Calculated properties

Compound & Space group & Method & Remark & Result \\
\hline
Rh(111) on ZrSiO4(101) (zircon structure) & - & r²SCAN+rVV10 & - & spacing 2.22 Å \\
LaCuOSe(101) covered by LaCuOS(101), lattice match 3 & - & r²SCAN+rVV10 with HSE06 band edges & - & valence offset (film less substrate) -0.377 eV; conduction offset (film less substrate) -0.144 eV \\
Fd-3m LaPt2(110) on F-43m AlAs(110) & - & r²SCAN+rVV10 with HSE06 band edges & this method failed a lab check: a barrier's change between two metals on one substrate & electron barrier 0.897 eV; hole barrier 1.08 eV \\
SiGe(110) covered by MgAl$_2$O$_4$(110) & - & r²SCAN+rVV10 with HSE06 band edges & - & valence offset (film less substrate) -4.65 eV; conduction offset (film less substrate) 1.61 eV \\
Ta2NiRu & Fm-3m & DFT (r2SCAN) & - & volume 15.1 Å³ per atom \\
Au(110) grown on rhombohedral Al$_2$O$_3$(01$\bar{1}$2), lattice match 2 & - & r²SCAN+rVV10 & - & shortest distance across 2.34 Å; interface dipole 0.656 eV \\
1L HfSe$_2$ in contact with W(111) & - & r²SCAN+rVV10 with HSE06 band edges & this method failed a lab check: a barrier's change between two contacts, against spectra & electron barrier 0.255 eV; hole barrier 0.881 eV \\
P63/mmc CaIn2P2(10-10) on P63/mmc SrIn2P2(10-10) & - & r²SCAN+rVV10 with HSE06 band edges & - & valence offset (film less substrate) 0.0426 eV; conduction offset (film less substrate) 0.182 eV \\